Calculated properties

CsLaSeTe [Pmm2, no. 25] | DFT-LDA | volume: 49.2 Å³ per atom